Cu2TaTi (P-6m2) | PBEsol (remark: without LO-TO splitting) | highest Γ-point phonon frequency 246 cm^-1